GaN(10-10), with one F on each top Ga and one H on each top N, surface F atom (bonded to Ga, and to Mo of the adsorbate; level with the adsorbate-free surface's top heavy atom) beside reacted MoO2Cl2 (turned into Cl2FMoO2 (with F from the slab, on F and Ga)), adsorbed at an areal density of 1.01/nm² by r²SCAN+rVV10 (remark: other products may be lower) -> bond length d(F-Ga) 1.80 Å, distance from surface F to the bonded Mo atom of the adsorbate 2.47 Å